According to GGA-PBEsol, Ag8Li [P-3m1, No. 164] (-2.25% uniaxial strain along [0001]) has an average DOS within approximately ±0.2 eV of the Fermi level of 0.271 states/eV per atom and a stress along the uniaxial loading direction (positive for tension) of -3.019 GPa.
According to rMS-RPBEl, FeCoPt6 [I4/mmm, No. 139] has an average DOS within approximately ±0.2 eV of the Fermi level of 0.865 states/eV per atom, a near-EF spin polarization of 9.43 % and a maximum local spin moment of 3.293 μB.
According to TASK, BaBi2Se6 [P-31m, No. 162] (remark: doubtful) has an average DOS within approximately ±0.2 eV of the Fermi level of 0.392 states/eV per atom.
At the SCAN level, CdMoN2 [P63mc, No. 186] shows an average DOS within approximately ±0.2 eV of the Fermi level of 0.144 states/eV per atom.